ordered Cd0.4Zn0.6Se0.6Te0.4 [#160]; optB88-vdW (remark: doubtful: it includes the strain energy of another functional's geometry); formation energy -0.50 eV per atom
COSe [#160]; DFT (PBEsol) (remark: doubtful: it includes the strain energy of another functional's geometry); formation energy -0.22 eV per atom
NiSr2SeO6 [#87]; DFT (PBEsol) (remark: not the ground state); formation energy -1.75 eV per atom
PtNi4Co2Mn [#42]; DFT (PBEsol); formation energy -0.04 eV per atom
Ga3ZnNi4La2 [#115]; DFT-LDA (remark: doubtful: it includes the strain energy of another functional's geometry); formation energy -0.50 eV per atom
TaNi2 [Cmmm]; RPA@r2SCAN; formation energy -0.10 eV per atom
AlHgZr2 [#38]; LAK (remark: doubtful: it includes the strain energy of another functional's geometry); formation energy -0.15 eV per atom
GaZnSbS [#160]; DFT-LDA (remark: doubtful: it includes the strain energy of another functional's geometry); formation energy -0.37 eV per atom
BaZnGa2Cd [I-4m2]; DFT (PBEsol); formation energy -0.36 eV per atom
MnCr3Se8 [#166]; r2SCAN+rVV10; formation energy -0.65 eV per atom
AlAuV4B2 [#187]; AM05 (remark: doubtful: it includes the strain energy of another functional's geometry); formation energy -0.30 eV per atom
AlAg5Mn [#123]; AM05 (remark: doubtful: it includes the strain energy of another functional's geometry); formation energy 0.19 eV per atom